DFT results

Cu2Au4Ge [Cmmm]
functional: DFT (r2SCAN)
mean Bader basin volume (Cu): 11.3 Å³
mean Bader basin volume (Au): 19.8 Å³
mean Bader basin volume (Ge): 13.7 Å³

Cu1 Ga5 Mo2 [Cmmm]
functional: DFT (r2SCAN)
mean Bader basin volume (Mo): 16.3 Å³
mean Bader basin volume (Cu): 12.8 Å³
mean Bader basin volume (Ga): 14.0 Å³

Ru2 Y3 [P6$_{3}$/m]
functional: DFT (r2SCAN)
mean Bader basin volume (Y): 17.9 Å³
mean Bader basin volume (Ru): 32.5 Å³

Cl6 Cu2 Mn1 Rb2 [C2/m]
functional: r2SCAN+U+rVV10
mean Bader basin volume (Rb): 28.0 Å³
mean Bader basin volume (Cu): 14.9 Å³
mean Bader basin volume (Mn): 11.2 Å³
mean Bader basin volume (Cl): 29.8 Å³

Ga1 O6 Y3 [Cmc2$_{1}$]
functional: DFT (r2SCAN)
mean Bader basin volume (Y): 12.4 Å³
mean Bader basin volume (Ga): 9.3 Å³
mean Bader basin volume (O): 14.3 Å³

Ag1 S5 Y7 [Cmcm]
functional: DFT (r2SCAN)
mean Bader basin volume (Ag): 40.3 Å³
mean Bader basin volume (Y): 17.3 Å³
mean Bader basin volume (S): 27.1 Å³

O9 P2 Sn2 [Pnma]
functional: DFT (r2SCAN)
mean Bader basin volume (Sn): 9.9 Å³
mean Bader basin volume (P): 2.8 Å³
mean Bader basin volume (O): 16.6 Å³

N4 O1 Ti5 [Immm]
functional: DFT (r2SCAN)
mean Bader basin volume (Ti): 7.9 Å³
mean Bader basin volume (O): 10.6 Å³
mean Bader basin volume (N): 11.3 Å³

Fe2 O1 S2 Sr1 [Pmmn]
functional: DFT (r2SCAN)
mean Bader basin volume (Sr): 17.7 Å³
mean Bader basin volume (Fe): 12.5 Å³
mean Bader basin volume (O): 15.1 Å³
mean Bader basin volume (S): 27.2 Å³

Au1 Mo1 Pt2 [P4/mmm]
functional: DFT (r2SCAN)
mean Bader basin volume (Mo): 12.4 Å³
mean Bader basin volume (Pt): 16.9 Å³
mean Bader basin volume (Au): 16.9 Å³

Ba2 F2 O1 [P4$_{2}$/mcm]
functional: DFT (r2SCAN)
mean Bader basin volume (Ba): 28.2 Å³
mean Bader basin volume (O): 17.3 Å³
mean Bader basin volume (F): 18.4 Å³

As4 Hf2 Ni1 Pd3 Zr1 [Pm]
functional: DFT (r2SCAN)
mean Bader basin volume (Hf): 13.8 Å³
mean Bader basin volume (Zr): 13.7 Å³
mean Bader basin volume (Ni): 13.0 Å³
mean Bader basin volume (Pd): 18.0 Å³
mean Bader basin volume (As): 20.9 Å³

FeSb3(PO4)6 [R3]
functional: r2SCAN+U
mean Bader basin volume (Fe): 7.3 Å³
mean Bader basin volume (Sb): 8.4 Å³
mean Bader basin volume (P): 2.7 Å³
mean Bader basin volume (O): 15.8 Å³

O24 P6 V4 Zn3 [P-1]
functional: r2SCAN+U
mean Bader basin volume (Zn): 9.8 Å³
mean Bader basin volume (V): 8.1 Å³
mean Bader basin volume (P): 2.7 Å³
mean Bader basin volume (O): 13.6 Å³

Cu1 Ge3 Sc3 [C2/m]
functional: DFT (r2SCAN)
mean Bader basin volume (Sc): 11.9 Å³
mean Bader basin volume (Cu): 15.7 Å³
mean Bader basin volume (Ge): 24.6 Å³

ScRhPdPt [Pmmm]
functional: DFT (r2SCAN)
mean Bader basin volume (Sc): 9.4 Å³
mean Bader basin volume (Rh): 16.7 Å³
mean Bader basin volume (Pd): 16.3 Å³
mean Bader basin volume (Pt): 19.2 Å³